trigonal BaSi2 (P-3m1, No. 164), neutral interstitial K atom, 54-site supercell; r2SCAN (remark: doubtful: the cells may differ in a second way, such as a distortion that only some of them made, so their differences needn't come from the stated change); greatest distance moved by any host atom: 0.850 Å
AlSeO4F (P-1), neutral F vacancy, 28-atom cell; HSE06 (remark: doubtful: the cell, or its vacuum, may be too small for this result); greatest distance moved by any host atom: 0.589 Å
Ce3FeAlS7 (P63), neutral S vacancy (site 1 of 3), 24-atom cell; PBEsol; greatest distance moved by any host atom: 0.419 Å
MgCa5 (P4/mmm, No. 123), neutral interstitial O atom, 24-site supercell; r2SCAN; greatest distance moved by any host atom: 0.217 Å
TiCrAgS4 (P2/m, No. 10), neutral Cr self-interstitial, 28-site supercell; r2SCAN; greatest distance moved by any host atom: 0.130 Å
Zn4S3Te (P-4m2, No. 115), neutral interstitial O atom, 32-site supercell; PBEsol; greatest distance moved by any host atom: 0.905 Å
Y3IrPtAgIn3 (P3), neutral In interstitial, 27-atom cell; r2SCAN; greatest distance moved by any host atom: 3.220 Å
ZnK3F6 (I4/m, No. 87), neutral interstitial Li atom, 30-site supercell; r2SCAN; greatest distance moved by any host atom: 0.859 Å